Simulation summary

crystal & symmetry & case & theory & result \\
\hline
Hg3As2Cl2 & P-1 & - & HSE06+D3(BJ) & computed largest energy gap near the Fermi level 1.151 eV; computed HOMO-LUMO energy gap ΔE$_{HL}$ 1.151 eV \\
Ba5Sb4 & P21/c & Ra substituting for Ba (site 1 of 3), 1 in 20 & DFT-HSE06 & computed largest energy gap near the Fermi level 0.674 eV; computed HOMO-LUMO energy gap ΔE$_{HL}$ 0.674 eV \\
Cd3ZnSe4 & Pmm2 & - & M11 & computed largest energy gap near the Fermi level 6.176 eV; computed HOMO-LUMO energy gap ΔE$_{HL}$ 6.176 eV \\
SrVZnF$_6$ & P312, trigonal & neutral F-site vacancy, supercell of 27 atoms & DFT-HSE06 & computed largest energy gap near the Fermi level 2.920 eV; total spin magnetic moment of the cell 8 Bohr magnetons; largest atomic spin magnetic moment 2.298 Bohr magnetons \\